{"formula": "low-density amorphous structure of InGaZnO4 at 5.53 grams per cubic centimetre", "case": "O atom (neighbours Ga at 1.91 Å (which has 5 O), In at 2.22 Å (5 O), In at 2.24 Å (5 O), In at 2.26 Å (5 O); 2.45 Å from the defect) at an O vacancy holding one H (charge +1; as H on metal; the missing O was bonded to 3 In and 1 Ga; nearest metals Ga at 1.9 Å, In at 2.5 Å, In at 2.5 Å, In at 2.6 Å and Ga at 3.3 Å)", "xc": "HSE06 on r2SCAN geometries", "remark": "such values missed their lab check; a learned potential made the glass; the sign means little, as η is near 1", "oxygen-17 quadrupolar coupling C_Q [MHz]": 1.03, "EFG tensor asymmetry": 0.99}